Calculated properties

amorphous InGaZnO4 with 6.9 OH per nm², surface Zn atom (bonded to 4 O; 2.5 Å below the adsorbate-free surface's top heavy atom; one of 2 alike) beside the adsorbed product of the step O-InCl2* + H2O → O-InCl(OH)* + HCl (earlier: InCl3 monomer binds at O-H and loses Cl as HCl), coverage 0.86 per nm² by r2SCAN ΔSCF on r2SCAN+rVV10 geometries (remark: its lab check passed, but had no case like this; one small patch, and a learned potential made the glass; the surface is metastable, as it has a lower form; the product may have lower forms) -> core-level Zn 2p3/2 binding-energy shift (relative to the substrate's own line) -0.16 eV, initial-state part of the Zn 2p3/2 shift (relative to the substrate's own line) -0.33 eV, final-state (screening) part of the Zn 2p3/2 shift (relative to the substrate's own line) 0.17 eV
clean Mo(110) surface, Zn atom (bonded to 2 C, and to 4 Mo of the surface) of intact adsorbed ZnMe2, coverage 0.89 per nm² by r2SCAN ΔSCF on r2SCAN+rVV10 geometries (remark: not checked against measurements; at best metastable, as a reacted form is lower) -> core-level Zn 2p3/2 binding-energy shift (relative to Zn bonded to 2 C in gaseous ZnMe2, after adding the adsorbate-free surface's work function) -2.84 eV, initial-state part of the Zn 2p3/2 shift (relative to Zn bonded to 2 C in gaseous ZnMe2, after adding the adsorbate-free surface's work function) 0.79 eV, final-state (screening) part of the Zn 2p3/2 shift (relative to Zn bonded to 2 C in gaseous ZnMe2, after adding the adsorbate-free surface's work function) -3.63 eV
hydroxylated wurtzite ZnO(0001) surface with 5.6 OH per nm² in bridge sites, surface Zn atom (bonded to 3 O, and to O of the adsorbate; 1.5 Å below the adsorbate-free surface's top heavy atom) beside the adsorbed product of the step O-Sn(iPr)(NMe2)2* + H2O → O-Sn(iPr)(NMe2)(OH)* + HNMe2 (earlier: Sn(iPr)(NMe2)3 binds at O-H and loses NMe2 as HNMe2), coverage 0.92 per nm² by r2SCAN ΔSCF on r2SCAN+rVV10 geometries (remark: its lab check passed, but had no case like this; the slab has an unscreened polarization field; the slab's own field lowers the top's lines by roughly 0.2 eV against the substrate's; the product may have lower forms) -> core-level Zn 2p3/2 binding-energy shift (relative to the substrate's own line) -0.08 eV, initial-state part of the Zn 2p3/2 shift (relative to the substrate's own line) -0.16 eV
germanium (100) surface (2×1) whose dimers each carry one hydrogen atom and one SH group, with all the groups on the same side of the row, Zn atom (in C2H5Zn; bonded to C, and to 2 S of the surface) of the adsorbed product of the step S-H* + ZnEt2 → S-ZnEt* + C2H6, coverage 0.78 per nm² by r2SCAN ΔSCF on r2SCAN+rVV10 geometries (remark: not checked against measurements; the product may have lower forms) -> core-level Zn 2p3/2 binding-energy shift (relative to Zn bonded to 2 C in gaseous ZnEt2) -1.50 eV, initial-state part of the Zn 2p3/2 shift (relative to Zn bonded to 2 C in gaseous ZnEt2) 0.38 eV, final-state (screening) part of the Zn 2p3/2 shift (relative to Zn bonded to 2 C in gaseous ZnEt2) -1.88 eV